Calculated properties

HSE06 gives V_Ga near the interface of SiO<sub>2</sub> on polar GaN surfaces (1.2 Å into the GaN from interface 2, the N face, (000-1), of GaN against SiO2, at a site bonded to 4 N) (remark: one site in one model; one charge is only metastable; includes a wider rearrangement of the stack; not converged with the cell's size; this method missed its lab check; includes rebonding) a vertical charge transition level above the GaN VBM (charge +4 → +3) of 0.55 eV, an E<sub>rel</sub> (q: +4 → +3, after the vertical transition) of 1.04 eV and a mass-weighted structural difference between the equilibrium geometries in charge states +4 and +3 of 11.4 amu^½ Å.
HSE06 gives V_Ga near the HfO<sub>2</sub>/GaN(0001) interface (6.1 Å into the GaN from interface 1, the Ga face, (0001), of GaN against HfO2, at a site bonded to 4 N) (remark: one site in one model; this method missed its lab check) a vertical charge transition level above the GaN VBM (charge 0 → -1) of 1.85 eV, an E<sub>rel</sub> (q: 0 → -1, after the vertical transition) of 0.50 eV, a vertical charge transition level above the GaN VBM (charge -1 → 0) of 0.81 eV, an E<sub>rel</sub> (q: -1 → 0, after the vertical transition) of 0.54 eV and a mass-weighted structural difference between the equilibrium geometries in charge states 0 and -1 of 1.9 amu^½ Å.
HSE06 gives N on O's site near the interface of Al2O3 on GaN(0001) (1.8 Å into the amorphous Al2O3 from interface 2, the N face, (000-1), of GaN against Al2O3, at a site bonded to 3 Al) (remark: one site in one model; the defect moves or rebonds away from this site; this method missed its lab check; includes rebonding) a vertical charge transition level above the GaN VBM (charge 0 → -1) of 2.55 eV, an E<sub>rel</sub> (q: 0 → -1, after the vertical transition) of 1.42 eV, a vertical charge transition level above the GaN VBM (charge -1 → 0) of 0.41 eV, an E<sub>rel</sub> (q: -1 → 0, after the vertical transition) of 0.72 eV and a mass-weighted structural difference between the equilibrium geometries in charge states 0 and -1 of 3.6 amu^½ Å.
HSE06 gives V_N near the Si<sub>3</sub>N<sub>4</sub>/GaN(1-100) interface (4.4 Å into the GaN from interface 2, at a site bonded to 4 Ga) (remark: one site in one model; this method missed its lab check) a vertical charge transition level above the GaN VBM (charge +1 → 0) of 3.66 eV, an E<sub>rel</sub> (q: +1 → 0, after the vertical transition) of 0.66 eV, a vertical charge transition level above the GaN VBM (charge 0 → +1) of 2.23 eV, an E<sub>rel</sub> (q: 0 → +1, after the vertical transition) of 0.77 eV and a mass-weighted structural difference between the equilibrium geometries in charge states +1 and 0 of 3.0 amu^½ Å.
HSE06 predicts that a Ga vacancy near the interface of pseudomorphic Al0.5Ga0.5N on GaN(0001) (1.6 Å into the GaN from interface 2, the N face, (000-1), of GaN against Al0.5Ga0.5N, at a site bonded to 4 N) (remark: one site in one model; this method missed its lab check) has a vertical charge transition level above the GaN VBM (charge -1 → -2) of 2.42 eV, an E<sub>rel</sub> (q: -1 → -2, after the vertical transition) of 0.65 eV, a vertical charge transition level above the GaN VBM (charge -2 → -1) of 1.21 eV, an E<sub>rel</sub> (q: -2 → -1, after the vertical transition) of 0.56 eV and a mass-weighted structural difference between the equilibrium geometries in charge states -1 and -2 of 1.6 amu^½ Å.
HSE06 predicts that V_Ga near the Al<sub>2</sub>SiO<sub>5</sub>/GaN(0001) interface (4.1 Å into the GaN from interface 2, the N face, (000-1), of GaN against Al2SiO5, at a site bonded to 4 N) (remark: one site in one model; this method missed its lab check) has a vertical charge transition level above the GaN VBM (charge -1 → -2) of 2.61 eV, an E<sub>rel</sub> (q: -1 → -2, after the vertical transition) of 0.70 eV, a vertical charge transition level above the GaN VBM (charge -2 → -1) of 1.33 eV, an E<sub>rel</sub> (q: -2 → -1, after the vertical transition) of 0.59 eV and a mass-weighted structural difference between the equilibrium geometries in charge states -1 and -2 of 2.0 amu^½ Å.